- hexagonal La2O3, V_{O} defect, charge -2, spin 1, on the O site with 4 La at a mean 2.39 Å, about C3v symmetry, nucleus: O with 6 La at 2.64 to 2.84 Å, 5.19 Å from the atom with the most spin, mean of 3 alike: HSE06 Fermi contact hyperfine coupling a_iso of ¹⁷O 2.27 MHz, ¹⁷O axial hyperfine parameter b with A∥ = a + 2b 0.31 MHz, electric quadrupole interaction constant eQV_zz/h of O-17 0.65 MHz, EFG asymmetry (Vxx − Vyy)/Vzz 0.08, net unpaired spin inside the atomic Voronoi polyhedron -0.007 electrons, spin-up minus spin-down s occupation in the atom's PAW sphere -0.001 electrons
- the gas-phase dissociation Sn(CH2SiMe3)Cl3 → SnCl3 + CH2SiMe3: r2SCAN-D4//ωB97X-D3(BJ) (remark: not checked against measurements) BDE at 0 K 2.70 eV
- amorphous In3GaZn2O8 capped with amorphous Al2O3, In atom (bonded to 4 O at 2.14 to 2.29 Å and 1 Zn at 2.60 Å; 2.2 Å from the defect's centre; 4.6 Å into the amorphous In3GaZn2O8 from the interface) at an O vacancy (charge 0; 2.8 Å into the amorphous In3GaZn2O8 from the interface) in a stack: r2SCAN ΔSCF on HSE06 geometries (remark: atoms' shifts narrowly missed their lab check; one small model of the interface; includes a wider rearrangement of the stack) In 3d core-level shift (CLS) referenced to the same atom in the defect-free cell -0.84 eV
- hydroxylated (-111) face of monoclinic-phase HfO2 with singly coordinated OH at 2.3 nm⁻² and bridging OH at 2.3 nm⁻², band of the bend of CH bonded to two C (mixed with the C-C stretch of CH bonded to two C; the highest in wavenumber of 9 such; one mode per cell) at the reacting site after the step OH* + aniline → NHPh* + H2O, cell area 1.3 nm²: rev-vdW-DF2 (remark: such values missed their lab check in r2SCAN+rVV10; the product may have lower forms) harmonic vibrational wavenumber ν̃ 1472 cm⁻¹
- 2H-WSe2 (space group P63/mmc), Sr on W's site: DD-RSH-CAM (remark: not converged with the cell's size) zero-phonon line (ZPL) for hole capture at q = -2 1.06 eV, Franck–Condon shift for hole capture at charge -2 0.02 eV, photoluminescence peak energy for radiative recombination of a valence-band hole with the defect in charge state -2 1.03 eV, PL band width W(300 K) for hole capture by the -2 state 0.08 eV
- aqueous cleavage of the Si-Cl bond of Si(OSiH3)3-Cl (a cluster model of SiO2 with leftover Cl) by F⁻, plus 3 explicit H2O, etchant conc. 1 M, proceeding associatively: ωB97M-V/C-PCM//B3LYP-D4 (remark: this method missed its lab check; in ωB97M-V/SMD it lies below a neighboring minimum, so is no barrier from that side) free energy of the Si–F bond-forming transition state TS1 relative to the isolated reactants at 25 °C 34.5 kJ mol⁻¹
- [SnCl2(OH)3(H2O)]⁻ anion in water, six-coordinate octahedral, total spin 0: B3LYP-D4/C-PCM with no outer waters shortest Sn–Cl bond length 2.466 Å, d_max(Sn–Cl) 2.514 Å, shortest Sn–O(hydroxide) distance 2.034 Å, Sn–OH bond length (max) 2.039 Å, d(Sn–OH2) 2.356 Å
- amorphous In-Ga-O with In:Ga = 1:2, O atom (bonded to 1 In and 2 Ga; 2.81 Å from the defect) at an O vacancy holding two H (charge 0; as two H on metals; the missing O was bonded to 4 Ga; nearest metals Ga at 1.6 Å, Ga at 2.1 Å, Ga at 2.3 Å, Ga at 2.3 Å and Ga at 3.2 Å): HSE06 on r2SCAN geometries (remark: such values missed their lab check; a learned potential made the glass) C_Q (e²qQ/h) of ¹⁷O 5.36 MHz
- gaseous Mo(O)Et⁻, triplet, anion of: ethyloxomolybdenum: PBE0-D3(BJ)//ωB97X-D3(BJ) (remark: a ground state's spin is unsure) electronic energy difference E(quintet) − E(triplet) -0.13 eV
- gas-phase reaction Ti(nPr)Cl3 → TiHCl3 + propene: transition-state theory on PBE0-D3(BJ) (remark: not checked against measurements; the saddle lies below the separated products) log10 of the HPL rate constant k∞ in s⁻¹ at 200 °C -1.6, log10 of the HPL rate constant k∞ in s⁻¹ at 300 °C 1.0, log10 of the HPL rate constant k∞ in s⁻¹ at 400 °C 2.9
- pristine (100) surface of TiN, reaction Ru(EtCp)2 → C14H17Ru* + H* (by C-H scission, on the surface's metal atoms; Ru(EtCp)2 = bis(ethylcyclopentadienyl)ruthenium) at a full inhibitor layer of pivalic acid (bound by tBuCOOH → C5H9O2* + ½ H2; 3.9 per nm²), 1.78 nm² supercell, gas pressure 10 Pa: transition-state theory on rev-vdW-DF2//r2SCAN+rVV10 (remark: not checked against measurements; from a constrained structure, not a true saddle; the reference layer relaxed to a lower form; with estimated vibrations) log10 γ (γ = reaction probability per collision) at 250 °C -30.5
- (2×1) Si(100) with one chlorine atom chemisorbed on each atom of the surface dimers, etch step (*Si)2(*SiCl)SiCl → the surface without it + SiCl2(g) (SiCl2 leaving, with its neighbour's Cl; biaxially strained by -2%), 1.14 nm² surface cell: RPBE//r2SCAN+rVV10 (remark: r2SCAN+rVV10 missed its lab check on desorption; for the first to leave a perfect terrace) reaction energy for infinitely separated products 3.50 eV
- cubic Y2O3 (space group Ia-3), V_{O}-N_{O} associate, charge state -1: r²SCAN (remark: such values missed their lab check) initial-state ΔEB(O 1s), defective minus perfect crystal, for a single atom 3.9 Å from the defect centre (lower signed value of 2 site types there) -0.34 eV, initial-state chemical shift of the oxygen 1s binding energy, referenced to the perfect lattice, for the atom with the higher value of 2 distinct kinds lying 3.9 Å from the centre of the defect -0.22 eV, initial-state ΔEB(O 1s), defective minus perfect crystal, for a single atom 4.4 Å from the defect centre (lower signed value of 2 site types there) -0.32 eV, initial-state chemical shift of the oxygen 1s binding energy, referenced to the perfect lattice, for the atom with the higher value of 2 distinct kinds lying 4.4 Å from the centre of the defect -0.24 eV
- gaseous GeH, name: germylidyne radical: ωB97M-V//ωB97X-D3(BJ) (remark: not checked against measurements) IP_vert 7.68 eV, adiabatic ionization potential 7.68 eV, vertical EA 1.04 eV, adiabatic electron affinity (AEA) 1.06 eV, anion vertical detachment energy 1.05 eV
- rock-salt-structured MgO with Mg-site Be substitution (2 in 16 f.u.), (001) thin film with -2% in-plane biaxial strain, single quasirandom configuration, P1 space group: PBEsol (remark: not checked against measurements) calculated Eg 4.7 eV
- Ru(0001) with a quarter monolayer of atomic oxygen adsorbed at hcp hollows in a (2×2) arrangement, C atom (bonded to H and 2 C; one of 5 alike) of intact adsorbed aniline, at a coverage of 0.99/nm²: PBEsol ΔSCF on r2SCAN+rVV10 geometries (remark: not checked against measurements) C 1s core-level shift relative to C bonded to H and 2 C in gas-phase aniline (heavy-atom neighbors at 1.39 and 1.39 Å), with the work function of the adsorbate-free surface added -0.52 eV
- the reaction TiI* + H* → Ti* + HI* on Si-terminated TiSi(210) (axes b < c < a): rev-vdW-DF2 (remark: this method puts whole depositions too far uphill) reaction energy E_rxn, non-interacting separate adsorbates 2.17 eV
- amorphous SiO2 with 4.1 OH/nm², reaction O-[C3H9Si]* + HfCp2Me2 → O-Hf(C5H5)2Me* + [C3H9Si]Me (HfCp2Me2 = bis(cyclopentadienyl)dimethylhafnium) at a full inhibitor layer of (dimethylamino)trimethylsilane (bound by SiMe3(NMe2) + H* → SiC3H9* + C2H7N; 2.8 per nm²), 1.45 nm² supercell: r2SCAN+rVV10 (remark: not checked against measurements; one patch of a glass that a learned potential made; the slab has a lower form) reaction energy with the products still adsorbed, referenced to the separated reactants -0.19 eV, reaction energy from the separated reactants to the separated products -0.73 eV
- adsorbed SiCl4 on W(110): RPBE//rev-vdW-DF2 (remark: the same calculation in rev-vdW-DF2 missed its lab check) binding energy to the surface (negative if bound) 0.61 eV, ΔE_form with HCl, SiH4 and H2 gases as the energy reference -2.14 eV
- Si2ON2 (space group Cmc21), Ga on Si's site: r²SCAN number of unpaired electrons per defect of charge 0 1, number of unpaired electrons per defect of charge -1 0.0, number of unpaired electrons per defect of charge -3 0.0
- amorphous phase of In-Ga-Zn-O with 5:1:6 cation stoichiometry, Ga atom (bonded to 4 O at 1.82 to 1.92 Å), melt-quench model no. 2, without defects: r2SCAN with semicore states (remark: such values missed their lab check; a learned potential made the glass) ⁷¹Ga NMR quadrupolar coupling parameter C_Q -17.8 MHz
- H-transfer step from adsorbed CHCHCCHC to the Rh(111) surface, CHCHCCHC* → CCHCCHC* + H*: RPBE//rev-vdW-DF2 activation energy from the adsorbed reactant 0.84 eV
- gaseous Co(CO)3(NO), name: tricarbonyl(nitrosyl)cobalt: ωB97M-V//ωB97X-D3(BJ) (remark: not checked against measurements; spin-contaminated) adiabatic ionization potential 7.56 eV, vertical EA 0.56 eV, adiabatic electron affinity (AEA) 1.12 eV, anion vertical detachment energy 1.88 eV
- non-crystalline InGaZnO4, Ga atom (bonded to 4 O; to 5 O without the defect; 2.24 Å from the defect) at an O vacancy holding one H (charge -1; as H on metal; the missing O was bonded to 1 In, 2 Ga and 1 Zn; nearest metals Ga at 2.0 Å, Zn at 2.0 Å, Ga at 2.2 Å, In at 2.4 Å and Zn at 3.3 Å): HSE06 on r2SCAN geometries (remark: such values missed their lab check; a learned potential made the glass; it may ionize in a larger cell; metals trap two of the electrons, and in HSE06 such forms are almost never as stable as charge +1) ⁷¹Ga NMR quadrupolar coupling parameter C_Q 19.0 MHz